[Cu(C₄H₃O₆)(H₂O)₃]- (solvent: water) (square pyramidal, doublet, ligand bound by 1 alcohol O and 1 carboxyl O, protonated at alcohol O; ligand, in any protonation state: L-tartrate) was studied in ωB97M-V/SMD//B3LYP-D4 with no outer waters, where its Wiberg bond order from Cu to the ligand's alcohol O equals 0.35, its Wiberg bond index between Cu and the carboxyl O of the ligand equals 0.21, its smallest Cu–O(water) Wiberg bond index (WBI) equals 0.07 and its largest Cu–O(water) Wiberg bond index equals 0.15.